First-principles data

Task: estimate the r2SCAN ΔSCF on r2SCAN+rVV10 geometries result for a C atom (in CO; bonded to O, and to 3 W of the surface) of reacted COS (split into CO (on W) and S (on W)) on bare W(110) surface (coverage 0.88 per nm²) (remark: not checked against measurements; other products may be lower).
Answer: core-level C 1s binding-energy shift (relative to C bonded to O and S in gaseous COS, after adding the adsorbate-free surface's work function) -5.90 eV, initial-state part of the C 1s shift (relative to C bonded to O and S in gaseous COS, after adding the adsorbate-free surface's work function) -1.20 eV and final-state (screening) part of the C 1s shift (relative to C bonded to O and S in gaseous COS, after adding the adsorbate-free surface's work function) -4.70 eV

Task: estimate the r2SCAN meta-GGA result for an O atom (bonded to 1 In and 2 Ga; 3.84 Å from the defect) at an O vacancy (charge 0; the missing O was bonded to 3 In; nearest metals In at 1.4 Å, In at 2.1 Å, In at 2.2 Å, Ga at 3.1 Å and Zn at 3.3 Å) in amorphous In-Ga-Zn oxide (In:Ga:Zn = 2:3:1) (remark: not checked against measurements; a learned potential made the glass; with the core hole its sign may differ).
Answer: initial-state O 1s binding-energy shift (relative to its element's mean in the defect-free film) 0.33 eV and initial-state O 1s binding-energy shift (relative to the same atom without the defect) 0.07 eV

Q: What does r2SCAN+rVV10 give for the etch step H(g) → H (on its neighbour Si), with the surface's Si-Si parted (the first reaction of H• near the Si-Si back bond of (*Ge)(*GeCl)(*Si)SiCl) on Si0.5Ge0.5(100)-(2×1), with one Cl on each dimer atom (1.22 nm² cell) (remark: one random arrangement of the alloy)?
A: The length of the new Si-H bond in the product is 1.51 Å.

Q: What does PBE0-D3(BJ)/SMD//B3LYP-D4 give for the aqueous Ge(OH)3-OGe(OH)3 + HF2⁻ reaction (Ge–O cleavage, GeO2 cluster model) (6 further explicit waters, etchant at 1 mol/L, associative path) (remark: this method missed its lab check; the change with temperature is unreliable)?
A: The log10 of the Eyring rate per bond in s⁻¹ (80 °C, 1 mol/L of etchant) is 8.6.